Computed values

When the reaction Al* + F* + HCl(g) → AlCl* + HF(g) at a top Al atom (originally bonded to 3 O and 3 F) on fluorinated α-Al2O3(0001), θ(F) = 15.3 nm⁻² (1.37 nm² cell) is calculated with rev-vdW-DF2//r2SCAN+rVV10 (remark: not checked against measurements), the reaction energy of ligand uptake is 1.10 eV.